DFT results

Mg4N2HF (Imma) by HSE06 => absorption edge at α = 10 μm⁻¹ 4.686 eV, R(589 nm) 11.05 %, refractive index at 589 nm 1.996, optical constant k at λ = 589 nm 0.000, refractive index at 193 nm 2.279, optical constant k at λ = 193 nm 1.005
MgHfN2 (Fdd2) by HSE06 => absorption edge at α = 10 μm⁻¹ 4.715 eV, R(589 nm) 15.16 %, refractive index at 589 nm 2.275, optical constant k at λ = 589 nm 0.000, refractive index at 193 nm 2.868, optical constant k at λ = 193 nm 1.240
MgAs4 (P21/c) by SCAN+rVV10 => absorption edge at α = 10 μm⁻¹ 1.833 eV, R(589 nm) 39.19 %, refractive index at 589 nm 4.196, optical constant k at λ = 589 nm 0.776, refractive index at 193 nm 1.488, optical constant k at λ = 193 nm 2.513
HfTi2SiO8 (No. 65) by PBEsol => absorption edge at α = 10 μm⁻¹ 2.961 eV, R(589 nm) 21.66 %, refractive index at 589 nm 2.741, optical constant k at λ = 589 nm 0.005, refractive index at 193 nm 2.317, optical constant k at λ = 193 nm 1.141